Relaxed structures from a DFT study of a Ge vacancy near the interface of HfO2 on Ge(001)

They can include metastable forms and reference structures, such as a clean host or a free molecule. Learned potentials proposed many of the starting structures, and made any amorphous part.

A periodic cell (Ge87H4Hf37O86), relaxed in r2SCAN:
214
Lattice="11.3521 0 0 0 11.3521 0 -0.0988 -0.4446 27.7928" pbc="T T T"
Ge 11.097 8.862 0.415
Ge 0.445 2.496 0.49
Ge 8.217 5.548 0.523
Ge 5.904 7.972 0.494
Ge 2.73 0.067 0.607
Ge 8.768 0.047 0.663
Ge 5.186 3.263 0.687
Ge 3.375 5.041 0.671
Ge 9.878 7.069 1.665
Ge 7.122 9.823 1.719
Ge 4.26 1.401 1.952
Ge 1.531 4.131 1.967
Ge 4.277 6.919 1.985
Ge 1.339 9.933 1.964
Ge 10.14 1.442 2.057
Ge 7.005 4.135 2.064
Ge -0.006 5.651 3.164
Ge 5.71 11.24 3.216
Ge 2.811 8.434 3.273
Ge 8.536 8.444 3.25
Ge 8.563 2.784 3.377
Ge 0.051 -0.052 3.517
Ge 2.84 2.71 3.469
Ge 5.723 5.629 3.507
Ge 7.13 1.281 4.699
Ge 9.979 4.27 4.734
Ge 1.406 6.998 4.695
Ge 4.275 9.854 4.689
Ge 4.27 4.166 4.828
Ge 7.178 7.084 4.823
Ge 9.919 9.82 4.777
Ge 1.463 1.354 4.93
Ge 8.51 -0.095 6.172
Ge 5.732 2.721 6.15
Ge 0.01 2.846 6.227
Ge 2.834 5.615 6.175
Ge 8.625 5.662 6.25
Ge 0.029 8.416 6.17
Ge 5.67 8.459 6.179
Ge 2.898 11.226 6.223
Ge 4.341 1.306 7.593
Ge 9.92 1.364 7.57
Ge 7.132 4.186 7.551
Ge 4.182 7.086 7.609
Ge 1.484 9.76 7.619
Ge 7.103 9.86 7.597
Ge 1.453 4.256 7.673
Ge 10.102 7.027 7.753
Ge 0.007 -0.111 8.927
Ge 5.638 5.593 8.926
Ge 2.885 2.741 8.966
Ge 8.558 2.82 9.016
Ge 8.545 8.455 9.022
Ge 5.695 -0.115 9.055
Ge 2.566 8.167 9.214
Ge 0.357 5.771 9.357
Ge 1.406 1.32 10.32
Ge 7.069 6.998 10.33
Ge 4.154 9.761 10.279
Ge 7.127 1.37 10.39
Ge 4.219 4.217 10.404
Ge 10.041 4.227 10.406
Ge 9.975 9.869 10.449
Ge 2.504 5.628 11.643
Ge 2.788 -0.119 11.71
Ge 8.53 5.648 11.746
Ge 5.575 8.373 11.699
Ge 0.019 2.67 11.809
Ge 5.66 2.756 11.843
Ge 8.574 -0.002 11.902
Ge 0.009 8.421 11.947
Ge 6.985 9.899 13.014
Ge 4.131 1.329 13.134
Ge 7.238 4.104 13.135
Ge 4.052 6.978 13.085
Ge 1.312 4.16 13.258
Ge 9.872 7.002 13.335
Ge 1.417 9.931 13.283
Ge 10.002 1.37 13.393
Ge 5.765 5.638 14.268
Ge 5.471 -0.201 14.431
Ge 10.8 5.089 14.527
Ge 8.088 8.348 14.518
Ge 9.081 3.31 14.63
Ge 3.125 8.739 14.586
Ge 2.608 2.532 14.659
O 6.653 7.205 14.679
Ge 0.207 0.109 14.909
O 4.373 9.95 15.22
O 1.458 1.336 15.513
H 6.302 0.441 15.558
O 5.713 5.199 15.986
H 11.243 5.335 15.958
O 3.525 2.84 16.09
O 2.551 8.436 16.194
O 7.907 8.785 16.23
O 8.706 2.981 16.334
O 2.925 5.606 16.332
O 10.845 10.786 16.33
O 8.384 5.892 16.658
Hf 6.508 7.08 16.844
O -0.029 7.903 17.013
O 4.877 8 17.245
O 4.272 0.504 17.304
Hf 1.789 6.891 17.411
O 8.034 0.477 17.482
O 5.753 2.992 17.473
Hf 7.46 4.143 17.489
Hf 3.946 4.397 17.508
O 2.029 10.627 17.515
Hf 3.958 9.764 17.554
Hf 2.382 1.289 17.71
Hf 6.148 1.061 17.929
O 0.215 5.636 17.923
Hf 0.204 9.698 18.038
O 2.163 3.314 18.077
Hf 8.121 9.796 18.145
Hf 9.779 6.699 18.189
O 6.056 10.241 18.169
O 5.815 5.572 18.35
Hf 9.691 1.539 18.502
O 7.555 7.68 18.506
O 0.456 1.19 18.563
O 9.806 8.601 18.818
O 9.814 10.883 18.838
O 2.775 5.664 18.871
O 1.847 8.327 18.877
O 8.004 2.701 18.989
O 10.426 3.462 18.968
O 8.295 5.237 18.971
Hf 0.876 4.251 19.275
O 3.915 9.881 19.57
O 2.846 1.109 19.734
O 5.713 0.946 19.833
O 4.213 3.744 19.842
Hf 6.744 6.415 19.926
O 0.549 10.2 20.056
O 7.711 10.169 20.119
O 10.195 6.143 20.175
Hf 9.039 4.012 20.476
O 5.936 8.144 20.506
O 10.049 1.364 20.6
Hf 5.708 10.222 20.569
Hf 0.961 0.846 20.655
Hf 2.391 9.088 20.747
O 1.228 2.865 20.815
Hf 3.378 5.423 20.828
Hf 4.402 2.075 20.87
O 1.222 5.438 20.996
Hf 9.546 10.396 20.955
O 7.812 5.417 21.336
O 3.322 7.347 21.322
O 5.338 5.768 21.469
O 10.441 3.922 21.913
Hf 10.968 6.742 21.928
O 9.526 8.579 21.897
O 4.158 9.535 22.035
O 2.003 10.835 21.977
O 8.051 3.006 22.07
O 0.883 8.318 22.134
O 5.421 0.309 22.206
O 10.894 -0.132 22.357
O 8.356 0.136 22.351
Hf 5.147 7.747 22.401
O 3.202 1.74 22.46
O 5.333 3.125 22.463
O 3.03 4.38 22.513
Hf 1.006 3.89 22.62
Hf 9.665 1.836 22.74
O 6.737 9.208 22.719
Hf 6.746 4.484 22.779
Hf 3.64 -0.13 23.284
O 9.533 6.439 23.35
O 0.353 2.051 23.387
O 6.764 6.689 23.372
Hf 0.592 9.878 23.449
O 0.642 5.722 23.521
Hf 8.376 8.205 23.637
Hf 6.8 -0.187 23.727
Hf 3.859 3.192 23.949
O 4.601 7.487 24.333
O 2.43 9.872 24.302
O 9.57 3.405 24.429
O 10.324 9.063 24.433
O 9.271 0.982 24.609
O 4.998 10.425 24.612
O 6.707 1.631 24.727
O 1.882 3.693 24.661
O 7.402 4.528 24.738
O 4.921 4.723 24.704
O 3.114 1.392 24.904
O 7.966 9.888 24.886
O 0.284 -0.135 25.131
Hf 9.389 5.383 25.061
Hf 1.142 1.722 25.233
Hf 6.092 6.306 25.289
Hf 1.465 5.732 25.439
O 8.129 6.999 25.459
Hf 8.243 2.461 25.619
Hf 3.684 8.881 25.557
Hf 9.708 10.638 25.587
O 2.185 7.532 25.678
O 11.018 5.742 26.164
O 11.223 2.486 26.657
O 5.244 7.811 26.652
O 2.658 4.977 26.904
H 0.324 8.077 26.889
O 8.51 0.605 26.989
O 8.65 4.122 26.953
H 5.573 2.426 27.068
O 3.399 9.953 27.241
O 1.593 0.886 27.589
O 6.719 6.061 27.611
O 9.872 9.794 27.585

A periodic cell (Ge87H4Hf37O86, charge -4), relaxed in r2SCAN:
214
Lattice="11.3521 0 0 0 11.3521 0 -0.0988 -0.4446 27.7928" pbc="T T T"
Ge 11.064 8.852 0.428
Ge 0.406 2.499 0.487
Ge 8.185 5.543 0.523
Ge 5.878 7.969 0.493
Ge 2.702 0.074 0.6
Ge 8.74 0.048 0.655
Ge 5.14 3.265 0.677
Ge 3.334 5.041 0.684
Ge 9.838 7.067 1.677
Ge 7.086 9.827 1.709
Ge 4.229 1.398 1.953
Ge 1.49 4.125 1.973
Ge 4.228 6.928 1.969
Ge 1.309 9.932 1.957
Ge 10.103 1.446 2.051
Ge 6.962 4.132 2.058
Ge 11.305 5.644 3.18
Ge 5.674 11.236 3.227
Ge 2.771 8.435 3.284
Ge 8.484 8.445 3.253
Ge 8.521 2.782 3.383
Ge 0.011 -0.057 3.51
Ge 2.798 2.692 3.477
Ge 5.662 5.627 3.492
Ge 7.094 1.274 4.72
Ge 9.927 4.268 4.747
Ge 1.368 6.994 4.716
Ge 4.231 9.861 4.709
Ge 4.227 4.156 4.831
Ge 7.096 7.087 4.804
Ge 9.879 9.82 4.772
Ge 1.41 1.343 4.935
Ge 5.686 2.714 6.172
Ge -0.02 2.845 6.241
Ge 2.795 5.583 6.189
Ge 8.531 5.677 6.212
Ge 11.306 8.404 6.175
Ge 5.615 8.451 6.2
Ge 2.836 11.221 6.246
Ge 8.478 11.246 6.194
Ge 4.274 1.316 7.629
Ge 9.89 1.359 7.594
Ge 7.098 4.18 7.569
Ge 4.139 7.065 7.636
Ge 1.446 9.728 7.631
Ge 7.057 9.855 7.631
Ge 1.362 4.277 7.706
Ge 10.007 6.96 7.703
Ge -0.012 -0.126 8.932
Ge 2.849 2.789 9.008
Ge 8.532 2.821 9.037
Ge 5.598 5.57 8.961
Ge 8.53 8.439 9.015
Ge 5.639 -0.116 9.074
Ge 2.486 8.086 9.216
Ge 0.331 5.921 9.286
Ge 1.391 1.312 10.34
Ge 10.083 4.254 10.346
Ge 4.111 9.702 10.28
Ge 7.056 1.398 10.405
Ge 7.055 6.983 10.358
Ge 4.133 4.298 10.522
Ge 9.969 9.855 10.47
Ge 2.408 5.819 11.617
Ge 2.814 -0.124 11.715
Ge 8.549 5.6 11.743
Ge 5.56 8.352 11.746
Ge 8.537 0.024 11.816
Ge 0.024 2.695 11.818
Ge 5.64 2.793 11.844
Ge 10.683 9.132 12.742
Ge 7.059 9.848 13.027
Ge 4.09 6.856 13.146
Ge 4.151 1.322 13.165
Ge 7.296 4.055 13.2
Ge 1.416 4.167 13.241
Ge 10.06 1.264 13.387
Ge 9.902 6.896 13.376
Ge 1.557 9.901 13.357
Ge 5.839 5.609 14.297
Ge 5.527 11.115 14.404
Ge 10.871 4.99 14.513
Ge 8.165 8.273 14.519
Ge 9.176 3.195 14.64
Ge 3.246 8.666 14.602
Ge 2.631 2.551 14.67
O 6.637 7.219 14.749
Ge 0.335 0.075 14.898
O 4.456 9.924 15.287
H 6.31 0.46 15.548
O 1.486 1.391 15.613
H 11.275 5.296 15.943
O 3.561 2.851 16.133
O 5.795 5.172 16.051
O 2.6 8.445 16.229
O 7.949 8.77 16.258
O 8.842 2.944 16.428
O 2.974 5.625 16.362
O 10.895 10.845 16.361
O 8.415 5.902 16.681
Hf 6.532 7.087 16.855
O -0.016 7.92 17.023
O 4.289 0.506 17.308
O 4.901 7.98 17.331
O 8.035 0.467 17.434
Hf 7.515 4.151 17.445
Hf 1.815 6.906 17.42
O 5.809 2.99 17.491
Hf 3.992 4.403 17.512
Hf 3.972 9.757 17.52
Hf 2.406 1.319 17.642
O 2.056 10.638 17.55
Hf 6.16 1.056 17.896
O 0.236 5.666 17.962
Hf 0.214 9.734 18.009
O 2.198 3.326 18.108
Hf 8.144 9.804 18.111
Hf 9.799 6.734 18.19
O 6.08 10.233 18.195
Hf 9.707 1.57 18.378
O 5.827 5.57 18.397
O 7.611 7.669 18.53
O 0.487 1.216 18.559
O 9.833 8.644 18.84
O 9.818 10.93 18.802
O 2.794 5.672 18.89
O 1.851 8.324 18.898
O 8.048 2.668 18.997
O 10.458 3.466 18.967
O 8.323 5.207 18.968
Hf 0.901 4.263 19.275
O 3.929 9.885 19.56
O 2.871 1.128 19.737
O 5.735 0.954 19.815
O 4.242 3.751 19.863
Hf 6.782 6.409 19.924
O 0.528 10.215 20.056
O 7.743 10.173 20.11
O 10.194 6.189 20.178
Hf 9.046 3.962 20.455
O 5.962 8.144 20.502
Hf 5.733 10.224 20.526
Hf 0.982 0.87 20.605
O 10.085 1.369 20.592
Hf 2.408 9.099 20.731
O 1.254 2.882 20.83
Hf 3.397 5.429 20.834
Hf 4.413 2.064 20.855
Hf 9.588 10.41 20.904
O 1.228 5.45 21.002
O 7.836 5.387 21.329
O 3.341 7.356 21.319
O 5.356 5.773 21.479
O 10.445 3.907 21.907
Hf 10.974 6.757 21.922
O 9.548 8.592 21.896
O 4.179 9.544 22.023
O 2.014 10.844 21.959
O 8.054 2.983 22.066
O 0.902 8.323 22.129
O 5.438 0.315 22.187
O 8.37 0.138 22.339
O 10.895 -0.132 22.363
Hf 5.169 7.757 22.388
O 3.225 1.745 22.464
O 5.339 3.132 22.477
O 3.032 4.394 22.525
Hf 1.004 3.894 22.625
Hf 9.687 1.82 22.718
O 6.757 9.211 22.718
Hf 6.765 4.48 22.77
Hf 3.655 -0.127 23.265
O 9.54 6.441 23.347
O 0.361 2.054 23.402
O 6.78 6.698 23.362
Hf 0.6 9.885 23.433
O 0.644 5.726 23.517
Hf 8.393 8.213 23.627
Hf 6.82 -0.181 23.701
Hf 3.86 3.2 23.952
O 4.611 7.496 24.315
O 2.443 9.876 24.279
O 9.567 3.417 24.424
O 10.341 9.061 24.432
O 9.31 0.98 24.601
O 5.01 10.435 24.598
O 6.742 1.626 24.72
O 1.88 3.694 24.663
O 7.393 4.547 24.724
O 4.904 4.731 24.736
O 3.124 1.399 24.906
O 7.983 9.898 24.873
O 0.304 -0.145 25.13
Hf 9.379 5.386 25.064
Hf 1.148 1.718 25.249
Hf 6.092 6.315 25.285
Hf 1.464 5.732 25.439
O 8.133 7.014 25.453
Hf 3.687 8.887 25.548
Hf 8.279 2.441 25.627
Hf 9.725 10.636 25.588
O 2.197 7.531 25.656
O 11.011 5.743 26.152
O 11.187 2.475 26.637
O 5.234 7.821 26.637
O 8.636 4.128 26.938
O 2.61 4.967 26.907
H 0.264 8.063 26.89
O 8.513 0.613 26.966
H 5.513 2.447 27.048
O 3.364 9.974 27.204
O 1.574 0.904 27.564
O 6.694 6.058 27.579
O 9.851 9.8 27.571

A periodic cell (Ge87H4Hf37O86), relaxed in r2SCAN:
214
Lattice="11.3521 0 0 0 11.3521 0 -0.0988 -0.4446 27.7928" pbc="T T T"
Ge 0.335 2.398 0.488
Ge 8.145 5.489 0.544
Ge 5.854 7.914 0.507
Ge 11.128 8.706 0.491
Ge 2.634 0.01 0.647
Ge 3.28 4.945 0.631
Ge 5.109 3.188 0.656
Ge 8.832 11.207 0.717
Ge 9.83 6.976 1.708
Ge 7.09 9.739 1.736
Ge 4.203 1.34 1.95
Ge 4.191 6.846 1.94
Ge 1.453 4.046 1.956
Ge 6.927 4.053 2.049
Ge 1.309 9.852 2.024
Ge 10.098 1.351 2.105
Ge 11.306 5.573 3.183
Ge 5.675 11.191 3.211
Ge 2.789 8.365 3.296
Ge 8.492 8.373 3.276
Ge 8.503 2.719 3.371
Ge 2.782 2.639 3.469
Ge 5.647 5.571 3.473
Ge 0.028 11.23 3.561
Ge 7.084 1.23 4.704
Ge 9.933 4.2 4.731
Ge 1.371 6.939 4.703
Ge 4.255 9.799 4.7
Ge 4.211 4.116 4.814
Ge 7.106 7.013 4.812
Ge 9.882 9.759 4.794
Ge 1.438 1.283 4.958
Ge 5.689 2.689 6.137
Ge -0.014 2.794 6.219
Ge 2.792 5.563 6.18
Ge 8.575 5.616 6.221
Ge -0.005 8.355 6.182
Ge 5.645 8.42 6.196
Ge 8.484 11.219 6.167
Ge 2.89 11.168 6.255
Ge 7.103 4.149 7.532
Ge 4.322 1.289 7.605
Ge 9.898 1.328 7.558
Ge 4.158 7.024 7.614
Ge 1.445 9.702 7.644
Ge 7.094 9.829 7.6
Ge 1.391 4.225 7.668
Ge 10.05 6.962 7.731
Ge 0.001 -0.118 8.921
Ge 5.654 5.582 8.922
Ge 5.717 -0.11 9.047
Ge 2.872 2.753 8.957
Ge 8.538 2.795 8.989
Ge 8.553 8.444 9.015
Ge 0.304 5.764 9.319
Ge 2.617 8.165 9.261
Ge 1.415 1.318 10.298
Ge 10.016 4.221 10.34
Ge 7.067 7.016 10.328
Ge 4.199 9.773 10.276
Ge 7.144 1.372 10.392
Ge 4.224 4.238 10.391
Ge 9.987 9.873 10.447
Ge 2.59 5.734 11.635
Ge 2.834 -0.097 11.672
Ge 0.031 2.712 11.743
Ge 8.556 5.673 11.706
Ge 5.616 8.414 11.726
Ge 5.685 2.79 11.819
Ge 8.626 0.034 11.91
Ge 0.085 8.479 11.929
Ge 7.026 9.958 13.03
Ge 4.167 1.355 13.079
Ge 7.27 4.143 13.101
Ge 4.107 7.041 13.148
Ge 1.34 4.207 13.155
Ge 9.932 7.034 13.274
Ge 1.491 9.992 13.275
Ge 10.077 1.43 13.383
Ge 5.843 5.699 14.259
Ge 5.511 -0.116 14.436
Ge 10.855 5.127 14.468
Ge 8.186 8.411 14.492
Ge 2.707 2.633 14.574
Ge 9.117 3.369 14.582
Ge 3.178 8.823 14.628
O 6.757 7.265 14.671
Ge 0.386 0.253 14.875
O 4.394 10.073 15.259
O 1.626 1.464 15.54
H 6.302 0.572 15.559
O 3.836 3.26 15.694
H -0.036 5.395 15.888
O 5.831 5.294 15.991
O 2.571 8.548 16.231
O 8.038 8.869 16.218
O 8.698 3.08 16.275
O 3.009 5.802 16.257
O 11.041 10.842 16.255
O 8.468 5.994 16.652
Hf 6.61 7.169 16.826
O -0.032 7.972 17.039
O 4.991 8.133 17.199
Hf 4.047 4.519 17.336
O 4.319 0.669 17.429
Hf 1.847 6.962 17.408
O 8.07 0.605 17.531
O 5.788 3.1 17.485
Hf 7.503 4.228 17.453
Hf 4.083 9.873 17.599
O 2.12 10.675 17.582
O 2.332 3.331 17.893
O 0.284 5.68 17.878
Hf 2.399 1.283 17.97
Hf 0.298 9.777 17.968
Hf 6.211 1.213 18.065
Hf 8.13 9.914 18.1
O 6.146 10.379 18.118
Hf 9.852 6.771 18.176
O 5.848 5.689 18.331
O 7.647 7.793 18.5
Hf 9.714 1.602 18.597
O 0.472 1.309 18.654
O 9.916 10.9 18.662
O 2.856 5.661 18.798
O 10.462 3.547 18.921
O 8.314 5.322 18.941
O 1.926 8.384 18.871
O 8.011 2.787 18.975
O 9.954 8.633 19.035
Hf 0.991 4.236 19.14
O 4.056 9.93 19.622
O 2.831 1.091 19.927
Hf 6.787 6.516 19.911
O 5.786 0.968 19.974
O 4.229 3.705 19.977
O 0.596 10.299 20.02
O 10.238 6.152 20.089
O 7.871 10.238 20.139
Hf 9.125 4.162 20.436
O 5.995 8.226 20.542
O 10.023 1.467 20.65
O 1.191 2.919 20.742
Hf 2.446 9.143 20.724
Hf 9.811 9.955 20.704
Hf 3.404 5.424 20.794
Hf 5.841 10.29 20.758
Hf 0.869 0.912 20.888
O 1.302 5.415 20.873
Hf 4.425 2.066 21.031
O 7.866 5.548 21.309
O 3.34 7.383 21.263
O 5.365 5.802 21.43
O 10.478 4.374 21.924
Hf 10.892 6.624 21.931
O 9.408 8.357 21.851
O 8.095 3.132 21.989
O 0.792 8.298 21.962
O 4.134 9.58 22.067
O 1.915 10.839 22.073
O 10.719 10.965 22.263
O 5.319 0.363 22.369
Hf 5.097 7.78 22.394
O 3.114 1.78 22.526
Hf 0.989 3.937 22.521
O 8.071 0.33 22.561
O 3.027 4.452 22.556
Hf 9.419 1.703 22.706
O 5.313 3.152 22.654
Hf 6.764 4.548 22.701
O 6.673 9.293 22.737
O 0.281 1.934 23.045
O 6.702 6.752 23.348
Hf 3.537 -0.127 23.387
O 9.504 6.401 23.437
Hf 0.57 9.731 23.4
O 0.763 5.821 23.463
Hf 8.319 8.156 23.658
Hf 6.688 -0.199 23.931
Hf 3.724 3.256 24.029
O 2.422 9.662 24.225
O 4.537 7.481 24.318
O 9.495 3.355 24.433
O 10.307 8.926 24.401
O 1.644 3.627 24.572
O 7.253 4.651 24.633
O 9.618 0.907 24.682
O 4.878 10.46 24.744
O 2.845 1.352 24.915
O 7.997 9.872 24.906
O 6.969 1.523 25.014
Hf 0.853 1.662 25.033
O 4.687 4.737 24.956
O 0.376 -0.324 25.087
Hf 9.233 5.342 25.096
Hf 5.993 6.288 25.278
Hf 1.377 5.677 25.42
O 8.04 7.018 25.479
Hf 3.597 8.804 25.616
Hf 9.792 10.472 25.61
Hf 8.578 2.242 25.842
O 2.154 7.431 25.821
O 10.925 5.676 26.11
O 10.982 2.28 26.642
O 5.202 7.789 26.666
O 8.571 4.083 26.941
O 2.45 4.74 26.883
O 8.649 0.416 27.04
H 5.5 2.338 27.05
H 0.401 7.895 26.998
O 3.28 9.911 27.255
O 1.45 0.778 27.646
O 6.673 6.016 27.619
O 9.921 9.619 27.613

A periodic cell (Ge87H4Hf37O86, charge -3, net moment 1 μB), relaxed in r2SCAN:
214
Lattice="11.3521 0 0 0 11.3521 0 -0.0988 -0.4446 27.7928" pbc="T T T"
Ge 11.077 8.849 0.427
Ge 0.418 2.496 0.489
Ge 8.194 5.542 0.521
Ge 5.886 7.967 0.492
Ge 2.712 0.071 0.601
Ge 8.752 0.042 0.658
Ge 5.153 3.262 0.676
Ge 3.344 5.039 0.685
Ge 9.852 7.06 1.674
Ge 7.098 9.82 1.712
Ge 4.243 1.393 1.95
Ge 1.505 4.118 1.977
Ge 4.245 6.921 1.975
Ge 1.324 9.927 1.958
Ge 10.118 1.438 2.053
Ge 6.977 4.126 2.055
Ge 11.321 5.64 3.181
Ge 5.689 11.233 3.227
Ge 2.788 8.431 3.286
Ge 8.503 8.44 3.251
Ge 8.537 2.778 3.379
Ge 2.818 2.687 3.476
Ge 5.685 5.622 3.494
Ge 0.029 11.289 3.512
Ge 7.11 1.273 4.715
Ge 9.946 4.255 4.748
Ge 1.383 6.991 4.714
Ge 4.254 9.853 4.711
Ge 4.245 4.153 4.826
Ge 7.128 7.077 4.806
Ge 9.895 9.816 4.772
Ge 1.436 1.332 4.934
Ge 5.704 2.713 6.168
Ge 0.001 2.828 6.234
Ge 2.811 5.581 6.182
Ge 8.566 5.669 6.223
Ge 5.646 8.444 6.195
Ge 11.327 8.404 6.175
Ge 8.494 11.247 6.19
Ge 2.862 11.213 6.252
Ge 4.304 1.312 7.627
Ge 9.907 1.35 7.594
Ge 7.117 4.174 7.564
Ge 4.153 7.072 7.617
Ge 1.456 9.73 7.636
Ge 7.083 9.854 7.627
Ge 1.372 4.272 7.688
Ge 10.041 6.967 7.716
Ge 5.618 5.583 8.938
Ge -0.01 -0.136 8.957
Ge 2.851 2.776 8.986
Ge 8.556 2.824 9.038
Ge 8.556 8.448 9.025
Ge 5.667 -0.122 9.082
Ge 2.504 8.088 9.218
Ge 0.372 5.912 9.302
Ge 1.403 1.311 10.342
Ge 10.09 4.277 10.346
Ge 7.065 6.997 10.341
Ge 4.11 9.719 10.281
Ge 7.126 1.36 10.405
Ge 4.183 4.256 10.464
Ge 10.021 9.806 10.519
Ge 2.787 -0.139 11.735
Ge 2.492 5.744 11.663
Ge 8.562 5.651 11.738
Ge 5.572 8.369 11.726
Ge 0.026 2.709 11.8
Ge 5.67 2.766 11.833
Ge 8.591 -0.004 11.878
Ge 0.204 8.267 11.851
Ge 7.026 9.885 13.033
Ge 4.132 1.341 13.141
Ge 7.278 4.099 13.147
Ge 4.091 6.936 13.153
Ge 1.361 4.183 13.256
Ge 9.93 7.034 13.31
Ge 1.413 9.898 13.321
Ge 10.041 1.351 13.399
Ge 5.828 5.641 14.277
Ge 5.489 -0.199 14.413
Ge 10.82 5.095 14.495
Ge 8.16 8.335 14.518
Ge 9.133 3.289 14.623
Ge 3.159 8.734 14.585
Ge 2.604 2.552 14.662
O 6.704 7.216 14.716
Ge 0.254 0.086 14.896
O 4.398 9.963 15.256
H 6.291 0.471 15.556
O 1.469 1.349 15.562
H 11.251 5.352 15.926
O 5.793 5.195 16.019
O 3.517 2.836 16.13
O 2.584 8.447 16.222
O 7.945 8.794 16.252
O 8.779 2.988 16.374
O 2.963 5.62 16.354
O 10.856 10.824 16.355
O 8.419 5.916 16.677
Hf 6.539 7.099 16.841
O -0.021 7.918 17.018
O 4.283 0.513 17.311
O 4.91 8.007 17.278
Hf 1.806 6.906 17.413
O 8.038 0.483 17.457
O 5.781 3.002 17.478
Hf 7.49 4.163 17.452
Hf 3.971 4.402 17.516
Hf 3.966 9.769 17.52
O 2.043 10.641 17.535
Hf 2.395 1.317 17.648
Hf 6.158 1.071 17.907
O 0.231 5.661 17.947
Hf 0.208 9.724 18.016
O 2.182 3.328 18.108
Hf 8.137 9.809 18.126
Hf 9.795 6.725 18.188
O 6.073 10.249 18.19
Hf 9.7 1.562 18.435
O 5.817 5.583 18.375
O 7.591 7.684 18.521
O 0.474 1.212 18.554
O 9.825 8.631 18.836
O 9.817 10.915 18.819
O 2.789 5.676 18.884
O 1.845 8.325 18.89
O 8.027 2.693 18.986
O 10.445 3.471 18.966
O 8.31 5.228 18.966
Hf 0.887 4.269 19.279
O 3.92 9.886 19.554
O 2.862 1.129 19.729
O 5.727 0.963 19.82
O 4.234 3.756 19.855
Hf 6.765 6.418 19.918
O 0.537 10.214 20.053
O 7.73 10.177 20.117
O 10.197 6.163 20.179
Hf 9.043 3.992 20.459
O 5.949 8.151 20.498
Hf 5.72 10.23 20.531
Hf 0.98 0.866 20.612
O 10.066 1.373 20.587
Hf 2.401 9.099 20.732
O 1.241 2.879 20.826
Hf 3.389 5.433 20.833
Hf 4.407 2.074 20.859
Hf 9.573 10.407 20.924
O 1.228 5.45 21.002
O 7.825 5.408 21.327
O 3.333 7.358 21.321
O 5.348 5.778 21.473
O 10.443 3.915 21.909
Hf 10.972 6.752 21.925
O 9.54 8.589 21.895
O 4.174 9.548 22.019
O 2.011 10.845 21.96
O 8.052 2.999 22.06
O 0.894 8.324 22.127
O 5.433 0.318 22.19
O 8.367 0.142 22.343
O 10.896 -0.124 22.356
Hf 5.163 7.76 22.39
O 3.215 1.746 22.46
O 5.335 3.135 22.474
O 3.031 4.391 22.52
Hf 1.004 3.893 22.625
Hf 9.677 1.831 22.725
O 6.752 9.211 22.719
Hf 6.759 4.487 22.768
Hf 3.65 -0.125 23.268
O 9.537 6.44 23.348
O 0.354 2.058 23.403
O 6.772 6.698 23.363
Hf 0.598 9.888 23.434
O 0.644 5.725 23.517
Hf 8.386 8.21 23.631
Hf 6.812 -0.184 23.706
Hf 3.858 3.201 23.952
O 4.606 7.495 24.316
O 2.44 9.874 24.279
O 9.558 3.412 24.422
O 10.337 9.063 24.428
O 9.304 0.98 24.603
O 5.006 10.433 24.598
O 6.735 1.625 24.722
O 1.881 3.695 24.663
O 7.387 4.548 24.724
O 4.896 4.732 24.737
O 3.122 1.398 24.902
O 7.98 9.897 24.875
O 0.301 -0.142 25.128
Hf 9.375 5.383 25.064
Hf 1.146 1.719 25.247
Hf 6.088 6.312 25.286
Hf 1.461 5.73 25.442
O 8.129 7.012 25.453
Hf 3.683 8.884 25.549
Hf 8.27 2.438 25.629
Hf 9.722 10.634 25.588
O 2.192 7.531 25.659
O 11.008 5.74 26.152
O 11.197 2.477 26.643
O 5.232 7.815 26.64
O 8.638 4.126 26.936
O 2.609 4.971 26.915
H 0.281 8.062 26.89
O 8.515 0.607 26.972
H 5.528 2.441 27.048
O 3.37 9.969 27.208
O 1.581 0.899 27.568
O 6.701 6.057 27.584
O 9.861 9.793 27.573
